First-principles data

trigonal Ag3P2S8 (space group P-3m1) was studied in hybrid DFT (HSE06), where its calculated energy gap equals 0.48 eV.